Q: What does DFT-PBEsol give for CsRb2NbSe3Te (Cm)?
A: The elastic-constant Debye temperature T<sub>D</sub> is 119.7 K.

Q: What does DFT-PBEsol give for ScLaCuGa (F-43m)?
A: The elastic-constant Debye temperature T<sub>D</sub> is 210.8 K.

Q: What does DFT-PBEsol give for Ca2Au3Ga (Pmm2)?
A: The elastic-constant Debye temperature T<sub>D</sub> is 186.1 K.

Task: estimate the DFT-PBEsol result for IrAuSe<sub>2</sub> (R-3m, No. 166).
Answer: elastic-constant Debye temperature T<sub>D</sub> 201.1 K

Task: estimate the DFT-PBEsol result for BiZnAg (C2/m, No. 12).
Answer: elastic-constant Debye temperature T<sub>D</sub> 169.5 K

Q: What does DFT-PBEsol give for WMoN2 (P3m1)?
A: The elastic-constant Debye temperature T<sub>D</sub> is 393.3 K.

Task: estimate the DFT-PBEsol result for RhTa (P4/mmm, No. 123).
Answer: elastic-constant Debye temperature T<sub>D</sub> 337.2 K

Q: What does BEEF-vdW give for Bi<sub>2</sub>Cd<sub>2</sub>Sr (P-3m1, No. 164)?
A: The elastic-constant Debye temperature T<sub>D</sub> is 133.2 K.